HSEsol gives HfTiNbCu (P4mm, no. 99) (on the lattice of HfTiNbAu) a density of states within about 0.2 eV of the Fermi energy of 0.878 states/eV per atom and an avg. Fermi velocity vF of 4.061 10⁵ m/s.